{"compound": "gas-phase dissociation SeEtCl⁺ → SeEt + Cl⁺", "method": "ωB97M-V//ωB97X-D3(BJ)", "remark": "not checked against measurements", "dissociation energy (T = 0 K) [eV]": 7.03}
{"compound": "reaction Ru(Me-amd)* → Ru* + Me-amd* on Ru(10-15)", "system": "Me-amd: N,N'-dimethylacetamidinate", "method": "r2SCAN+rVV10//rev-vdW-DF2", "remark": "this method puts whole depositions too far uphill", "energy of reaction with all species adsorbed separately [eV]": -0.18}
{"compound": "the reaction ScBr2* → ScBr* + Br* on Al/Sc-terminated Al3Sc(111)", "method": "RPBE//rev-vdW-DF2", "remark": "this method puts whole depositions too far uphill", "energy of reaction with all species adsorbed separately [eV]": 0.88}
{"compound": "gas-phase ion-pair formation e⁻ + YHEt2 → YEt2⁺ + H⁻ + e⁻", "method": "r2SCAN-D4//ωB97X-D3(BJ)", "remark": "not checked against measurements", "Eth (thermochemical, 0 K) [eV]": 7.44}
{"compound": "clean (10-10) surface of AlN", "system": "surface Al atom (bonded to 3 N, and to O of the adsorbate; level with the adsorbate-free surface's top heavy atom) beside intact adsorbed CO2, surface coverage 1.08 nm⁻²", "method": "PBEsol ΔSCF on r2SCAN+rVV10 geometries", "remark": "its lab check passed, but had no case like this", "XPS chemical shift of Al 2p3/2 from the substrate component [eV]": 1.51}
{"compound": "LiRuIn2", "space_group": "Fm-3m", "method": "TASK", "remark": "not checked against measurements", "ρ₀λ figure of merit in the constant-mean-free-path approximation [×10⁻¹⁶ Ω m²]": 9.86}
{"compound": "adsorbate-free rutile-type TiO2(110)", "system": "reaction Ti* + Hhfac(g) → Ti(hfac)* + H* (on O) at a top Ti atom (originally bonded to 5 O), surface unit cell of 1.15 nm²", "method": "r2SCAN+rVV10", "remark": "not checked against measurements; sensitive to the slab's thickness", "ligand-uptake reaction energy [eV]": -2.25}
{"compound": "elementary step SiHF* + * → SiF* + H* on Ir(111)", "method": "r2SCAN+rVV10//rev-vdW-DF2", "remark": "the same calculation in rev-vdW-DF2 missed its lab check; the saddle is mainly another motion than the bond's breaking", "forward activation barrier from the adsorbed reactant [eV]": 0.03}
{"compound": "Sr3Ti2O7 in the Ruddlesden-Popper structure with lanthanum on strontium sites and aluminum on titanium sites (2 La and 2 Al in 2 formula units)", "system": "lowest arrangement found, stress-free, space group P21/m, the ideal Ruddlesden-Popper cell's axes a ≤ b", "method": "DFT (PBEsol)", "remark": "the same calculation in r2SCAN+rVV10 missed its lab check; its symmetry isn't settled", "soft-mode frequency (E ∥ a) [cm⁻¹]": 152, "soft-mode frequency along the b axis [cm⁻¹]": 152, "c-axis soft-mode frequency [cm⁻¹]": 197, "relative weight of the soft mode in the phonon part of the permittivity (E ∥ a)": 0.28, "b-axis soft-mode contribution normalized to the b-axis ionic dielectric constant": 0.28, "relative contribution of the soft mode to the lattice dielectric constant along c": 0.48}
{"compound": "bare TiN(100) vs. amorphous SiO2 (4.1 OH nm⁻²)", "system": "initial uptake of bis(tert-butylimido)bis(dimethylamido)molybdenum after the inhibitor butanal (100 Pa; a layer with a one-molecule gap in each cell wherever it stays), partial pressure of the precursor: 10 Pa", "method": "transition-state theory on rev-vdW-DF2//r2SCAN+rVV10 (no better than guessing on published processes)", "remark": "this method missed its lab check on sticking probabilities; first steps on ideal surfaces, not a film's selectivity; one patch of a glass that a learned potential made; the limits are for a further step that takes 1 s or no time; the slab has a lower form; this approach missed its lab check on selectivity; uptake on SiO2 may be too high; uptake on TiN(100) is rough", "lower end of the estimated range of log10 of the TiN(100) versus SiO2 uptake-rate ratio at 350 °C": -28.6, "upper limit of the common logarithm of the ratio of the uptake rate on the (100) surface of TiN to that on SiO2 at 350 °C": -26.3}
{"compound": "amorphous indium-zinc oxide (1:3 In:Zn)", "system": "O atom (bonded to 3 In and 1 Zn; 2.93 Å from the defect) at an O vacancy holding one H (charge +1; as H on metal; the missing O was bonded to 2 In and 2 Zn; nearest metals In at 2.1 Å, Zn at 2.2 Å, In at 2.5 Å, Zn at 2.7 Å and Zn at 2.7 Å)", "method": "r2SCAN meta-GGA", "remark": "such values missed their lab check; a learned potential made the glass", "NQCC C_Q for ¹⁷O [MHz]": 3.84, "asymmetry parameter of the nuclear quadrupole interaction": 0.57}
{"compound": "S in place of one Al atom in the top plane of the Al-terminated Al3Ta(110) surface", "method": "rev-vdW-DF2", "remark": "this method missed its lab check on pure metals", "S-for-Al substitutional energy with μ(S) = E(H2S, gas) − E(H2, gas) and μ(Al) = E(solid Al) per atom [eV]": -0.33, "ΔE_seg (this site minus the equivalent site at 5.3 Å depth) [eV]": -1.75}
{"compound": "amorphous InGaZnO4 cooled from the melt at 3 K/ps", "system": "Zn atom (neighbours O at 1.96, 2.00, 2.06 and 2.22 Å; H at 1.74 Å; nearest metal In at 2.86 Å; 1.74 Å from the defect) at an O vacancy holding one H (charge -1; as H on metal; the missing O was bonded to 2 Ga and 1 Zn; nearest metals Zn at 1.4 Å, Ga at 1.4 Å, Ga at 2.0 Å, Zn at 3.4 Å and Zn at 3.7 Å)", "method": "r2SCAN ΔSCF", "remark": "not checked against measurements; a learned potential made the glass; it may ionize in a larger cell; metals trap two of the electrons, and in HSE06 such forms are almost never as stable as charge +1; without the cell's charged background, about 0.2 eV higher per unit of positive charge", "EB(Zn 2p) − ⟨EB(Zn 2p, defect-free film)⟩ [eV]": -0.43}
{"compound": "bixbyite In2O3", "space_group": "Ia-3", "system": "interstitial O next to interstitial O, in its lowest form at each charge", "method": "HSEsol", "remark": "not checked against measurements", "V_rel (q = 0) [Å³]": 15.8, "biaxial strain coefficient of the defect formation energy ((001) plane, tensile positive), lowest value over all orientations, charge state 0 [meV/%]": -195, "upper bound over defect orientations of the formation energy change per unit tensile biaxial strain in the (001) plane, defect charge 0 [meV/%]": -159, "lowest slope of formation energy vs. tensile strain among defect orientations, uniaxial stress along [110], charge 0 [meV/%]": -119, "strain derivative of the defect formation energy for uniaxial stress along [110] (tensile strain positive), charge state 0, maximum over defect orientations [meV/%]": -14}
{"compound": "In-Ga-Zn oxide (amorphous, 1:3:2 metal atomic ratio)", "system": "Ga atom (bonded to 4 O; 3.21 Å from the defect) at interstitial H (charge +1; as a hydroxyl; nearest metals Ga at 2.4 Å, Zn at 2.5 Å, Ga at 2.9 Å, In at 3.0 Å and In at 3.0 Å)", "method": "LAK on r2SCAN geometries", "remark": "such values missed their lab check; a learned potential made the glass", "NQCC C_Q for Ga-71 [MHz]": 9.8}
{"compound": "gas-phase bond fission of AlClI yielding AlCl + I", "method": "ωB97M-V//ωB97X-D3(BJ)", "remark": "not checked against measurements", "bond dissociation energy (BDE) at 0 K [eV]": 1.34}
{"compound": "unsupported 6-cation-layer (001) slab cleaved from ferroelectric o-ZrO2 (Pca21)", "system": "bulk polarization along c, both surfaces with 4 H2O adsorbed apiece per 27 Å² cell, surface polarity assigned as cleaved", "method": "LDA on r2SCAN+rVV10 geometries", "remark": "not checked against measurements; the film left that phase as it relaxed, and what it became depends on the search", "surface excess energy per unit area relative to the parent crystal and gaseous H2O at 0 K, averaged over both sides [J m-2]": -1.818, "relative energy (references: bulk monoclinic P21/c and free H2O, 0 K) [meV per cation]": -464.7}
{"compound": "rupture of the Si–N linkage upon OH⁻ attack on Si(NH2)(OH)2–N(SiH3)2 (a molecular model of silicon nitride) in aqueous media", "system": "associative pathway, 3 additional explicit waters, etchant concentration 1 mol/L", "method": "B3LYP-D4/C-PCM", "remark": "this method missed its lab check; ωB97M-V's Si-N barriers are far below those from measured etch rates", "Gibbs energy change at 25 °C on going from the structure at the foot of the ωB97M-V barrier to the one at its top [kJ/mol]": 64.0}
{"compound": "amorphous gallium-zinc oxide (1:1 Ga:Zn)", "system": "O vacancy (charge +1; the missing O was bonded to 1 Ga and 2 Zn; nearest metals Zn at 1.6 Å, Zn at 2.0 Å, Ga at 2.8 Å, Ga at 3.2 Å and Ga at 3.4 Å)", "method": "HSE06 hybrid DFT", "remark": "not checked against measurements; a learned potential made the glass", "relative energy referenced to the average of the two adjacent charge states (if positive, not stable at any Fermi level) [eV]": 0.78}
{"compound": "Co(0001) (clean surface)", "system": "N atom (in C6H18N3Si; bonded to 2 C and Si) of reacted SiH(NMe2)3 (split into C6H18N3Si (on Co) and H (on Co)), surface coverage 1.19 nm⁻²", "method": "PBEsol ΔSCF on r2SCAN+rVV10 geometries", "remark": "its lab check passed, but had no case like this; other products may be lower; the hole is probably overscreened in this small cell", "N 1s core-electron binding energy (CEBE) from EF on a scale anchored to one measured line [eV]": 398.55}
{"compound": "CH3CH(CH3)NCHC* → CH3C(CH3)NCHC* + H* on the Si-terminated CoSi2(111) surface", "method": "r2SCAN+rVV10//rev-vdW-DF2", "remark": "not checked against measurements", "energy of reaction with all species adsorbed separately [eV]": 0.36}
{"compound": "aqueous [Hg(C2H7NO)(H2O)3]²⁺", "system": "roughly trigonal bipyramidal, singlet, ligand bound by 1 alcohol OH and 1 amine N, protonated at coordinated alcohol O; ligand, in any protonation state: ethanolamine", "method": "ωB97M-V/SMD//B3LYP-D4 with no outer waters", "IAO net charge q(Hg) [e]": 1.45, "intrinsic atomic orbital charge on the ethanolamine ligand [e]": 0.32, "average net charge per water ligand from IAO population analysis [e]": 0.07, "net atomic charge of the most positive H from IAO population analysis [e]": 0.440}
{"compound": "HfZrO4", "space_group": "P-1", "system": "Ta_Hf, ordered structure, atoms exchanged with the bulk elements", "method": "r2SCAN with HSE06 band edges", "remark": "not checked against measurements", "ΔHf (EF = E_VBM + Eg/2) [eV]": 1.54, "stable charge state q at midgap EF [e]": 1}
{"compound": "aqueous conversion of [RuF(OH)4(H2O)]⁻ (octahedral, triplet) to [RuF(OH)4]⁻ (trigonal bipyramidal, singlet)", "system": "water gained or lost referenced to the liquid", "method": "PBE0-D3(BJ)/SMD//B3LYP-D4 with no outer waters", "remark": "not checked against measurements", "standard Gibbs energy difference (products − reactants) at 25 °C [kJ/mol]": 19.0}
{"compound": "a-HfO2, initial OH density 6.7 nm⁻², OH → F exchange 3.3 nm⁻²", "system": "reaction OH(surface) + HF(g) → F(surface) + H2O(g), surface unit cell of 1.20 nm²", "method": "HSE06//r2SCAN+rVV10", "remark": "not checked against measurements; a rebuilt layer, which a real surface needn't reach; one patch of a glass that a learned potential made", "mean reaction energy between zero coverage and this coverage [eV]": -0.58, "average reaction energy from 1.7 per nm² to this coverage [eV]": -0.50}
{"compound": "reaction MoCpN* → MoN* + (Cp)* on Mo/N-terminated β-Mo2N(001)", "method": "r2SCAN+rVV10//rev-vdW-DF2", "remark": "the same calculation in rev-vdW-DF2 missed its lab check; DFT didn't follow the whole path", "forward activation barrier from the adsorbed reactant [eV]": 1.01}
{"compound": "CaNi2As2", "space_group": "I4/mmm", "system": "r2SCAN-relaxed structure", "method": "DFT (PBEsol)", "ballistic conductance per unit area across the (001) plane [×10¹⁵ S/m²]": 0.726, "ballistic conductance per unit area across the (100) plane [×10¹⁵ S/m²]": 0.545, "ballistic conductance per unit area across the (110) plane [×10¹⁵ S/m²]": 0.545, "ballistic conductance per unit area across the (101) plane [×10¹⁵ S/m²]": 0.582, "ballistic conductance per unit area across the (111) plane [×10¹⁵ S/m²]": 0.566}
{"compound": "BN", "space_group": "F-43m", "system": "O_N, charge state +1", "method": "r2SCAN meta-GGA", "average net Bader charge of 4 boron atoms at a distance of 1.6 Å from the defect centre [e]": 2.23, "average net Bader charge of 12 nitrogen atoms at a distance of 2.5 Å from the defect centre [e]": -2.20}
{"compound": "wurtzite AlN with Sc on 50% of the cation sites, with the dopants filling adjacent basal planes in turn", "system": "stress-free, Al24Sc24N48 cell", "method": "DFT (PBEsol)", "remark": "the same calculation in r2SCAN+rVV10 missed its lab check", "electromechanical coupling coefficient k_t² [%]": 14.1}
{"compound": "gaseous V(vinyl)Cl3", "system": "name: trichloro(vinyl)vanadium", "method": "ωB97M-V//ωB97X-D3(BJ)", "remark": "not checked against measurements; unsure, as CCSD(T) disagrees", "vertical ionisation energy (VIE) [eV]": 9.09, "adiabatic ionization energy (rearranged cation) [eV]": 8.36, "adiabatic electron affinity [eV]": 3.64}
{"compound": "reaction SiClN(C(CH3)(NCH3))(CH3)* → Me-amd* + SiCl* on Sc/Si-terminated ScSi(010) (axes c < a < b)", "system": "Me-amd: N,N'-dimethylacetamidinate", "method": "r2SCAN+rVV10//rev-vdW-DF2", "remark": "the same calculation in rev-vdW-DF2 missed its lab check; the program warned about an electronic state; the barrier may be far too high, as the path may not begin at the reactant's lowest pose; no saddle was found on the path; further bonds break past the saddle", "energy barrier of the proposed pathway from the adsorbed reactant [eV]": 0.69}
{"compound": "SiO2", "system": "Si primary knock-on atom (PKA), α-quartz type, 4-fold O coordination, 180 atoms per supercell, 0 K, a single 29.7 eV knock-on event about 3° off the compression direction of one of the atom's bonds, at 3° to the vector to a bonded atom and 109° to the c axis, aimed 0.1 Å wide of the O atom 1.6 Å downrange", "method": "r2SCAN meta-GGA", "remark": "not checked against measurements", "max. PE over trajectory frames (perfect lattice taken as zero) [eV]": 21.27}